Calculated properties

Calculations on NaLiY2Se4 (C2/m) with DFT-PBEsol yield a lowest optical phonon at the zone centre (negative if imaginary) of 80.54 cm⁻¹.
With PET-OMat-S (machine-learned potential), we obtain for Mo3Ru3Co (R3m) a lowest optical phonon at the zone centre (negative if imaginary) of 54.29 cm⁻¹.
With PET-MAD-S 1.6+D3(BJ) (machine-learned potential), we obtain for CsLaNF (R3m) a lowest optical phonon at the zone centre (negative if imaginary) of 49.49 cm⁻¹.
Calculations on ThCu2Ge2 (I4/mmm) with DFT-PBEsol yield a lowest optical phonon at the zone centre (negative if imaginary) of -40.77 cm⁻¹.
Calculations on Cs2AgCuO2 (C2/m) with MACE-MPA-0 (machine-learned potential) yield a lowest optical phonon at the zone centre (negative if imaginary) of 32.70 cm⁻¹.
With PET-OMat-S+D3(BJ) (machine-learned potential), we obtain for Hf2N2ClBr (R3m) a lowest optical phonon at the zone centre (negative if imaginary) of 87.00 cm⁻¹.
Calculations on In3Ga2PAs4 (Imm2) with DFT-PBE yield a lowest optical phonon at the zone centre (negative if imaginary) of 44.09 cm⁻¹.
Calculations on AgCuClBr (P3m1) with DFT-PBEsol yield a lowest optical phonon at the zone centre (negative if imaginary) of 24.17 cm⁻¹.